First-principles data

According to RPBE//rev-vdW-DF2, the dissociation of adsorbed CH3C(CH)OH into adsorbed CH2C(CH)OH and H on Pt(111) has an activation barrier from the adsorbed reactant of 1.06 eV.